rev-vdW-DF2 predicts that the reaction Si3H8* + F* → SiH3SiH2SiH2* + HF* on Si-terminated C54-TiSi2(111) precovered with 13.2 F per nm² (periodic surface cell of 1.36 square nanometres) (remark: the layer has a lower arrangement that the search missed; the barrier may be too high, as the path starts above the reactants' lowest state; the surface itself rearranges; the layer rearranges into a lower form than its reference; the search may have missed a lower arrangement of the layer; may include a further rebuilding of the surface; the layer is metastable) has a Si-H distance in the transition state (breaking bond) of 1.93 Å, a H-F distance in the transition state (forming bond) of 1.11 Å, a magnitude of the transition state's imaginary frequency (rigid slab) of 521 cm-1, a net Bader charge on the adsorbate in the transition state of -0.29 e and a zero-point correction to the forward barrier of -0.12 eV.
rev-vdW-DF2 gives the dissociation of adsorbed Si2H6 into adsorbed SiH3SiH2 and H on the I-covered, Si-terminated Mo3Si(110) surface (5.9 I nm⁻²) (periodic surface cell of 1.35 square nanometres) (remark: getting through the layer probably has a higher barrier) a Si-H distance in the transition state (breaking bond) of 2.18 Å, a magnitude of the transition state's imaginary frequency (rigid slab) of 417 cm-1, a net Bader charge on the adsorbate in the transition state of -0.61 e and a zero-point correction to the forward barrier of -0.08 eV.